SevenNet-l3i5 (machine-learned potential) predicts that HfTaNbAu (space group F-43m) has a C11 of 147.8 GPa, a C12 of 150.4 GPa and a C44 of 48.47 GPa.
PET-OMat-S (machine-learned potential) gives TaZr4Zn3 (space group P4/mmm) a C11 of 117.0 GPa, a C12 of 117.1 GPa, a C13 of 94.52 GPa, a C33 of 115.8 GPa and a C44 of 61.59 GPa.
PET-OMat-S (machine-learned potential) gives Ba2NiZn (space group R3m) a C11 of 31.38 GPa, a C12 of 16.27 GPa, a C13 of -0.26 GPa, a C33 of 0.22 GPa and a C44 of 0.00 GPa.
GGA-PBEsol gives NbMoRhAl (space group P4mm) (remark: doubtful: the cell is unstable against strain in DFT) a C11 of 247.0 GPa, a C12 of 212.1 GPa, a C13 of 163.1 GPa, a C33 of 315.8 GPa and a C44 of -107.9 GPa.